Task: estimate the r2SCAN+rVV10 result for Bi2Te2BrCl (P3m1).
Answer: effective mass of electrons 0.23 mₑ

Q: What does r2SCAN+rVV10 give for CsReBr<sub>4</sub> (Pbca, #61)?
A: The effective mass of electrons is 23.00 mₑ.

Q: What does r2SCAN meta-GGA give for lithium niobate-type magnesium metatitanate?
A: The effective mass of electrons is 2.70 mₑ.

Q: What does r2SCAN+rVV10 give for Fr<sub>2</sub>RbScCl<sub>6</sub> (Fm-3m, #225)?
A: The effective mass of electrons is 3.20 mₑ.

Task: estimate the r2SCAN+U result for MnOF (Imma, #74).
Answer: effective mass of electrons 0.91 mₑ

Q: What does r2SCAN meta-GGA give for Ba<sub>4</sub>HfN<sub>4</sub> (P-1, #2)?
A: The effective mass of electrons is 0.82 mₑ.

Q: What does r2SCAN+rVV10 give for HgZr<sub>2</sub>Br<sub>4</sub> (C2/m, #12)?
A: The effective mass of electrons is 0.90 mₑ.

Task: estimate the r2SCAN+rVV10 result for C<sub>5</sub>H<sub>8</sub>F<sub>4</sub>N<sub>2</sub>O (C2/c, #15).
Answer: effective mass of electrons 3.40 mₑ

Q: What does r2SCAN meta-GGA give for Bi<sub>2</sub>TaO<sub>5</sub>F (Pca2<sub>1</sub>, #29)?
A: The effective mass of electrons is 0.56 mₑ.

Task: estimate the r2SCAN+U result for Ba<sub>4</sub>Mn<sub>2</sub>PtO<sub>10</sub> (Cmce, #64).
Answer: effective mass of electrons 6.10 mₑ

Task: estimate the r2SCAN+rVV10 result for Cs<sub>2</sub>Y<sub>2</sub>Te<sub>3</sub>Se (P3m1, #156).
Answer: effective mass of electrons 0.50 mₑ

Task: estimate the r2SCAN meta-GGA result for Os<sub>3</sub>Al<sub>2</sub>Si<sub>3</sub> (P-1, #2).
Answer: effective mass of electrons 0.89 mₑ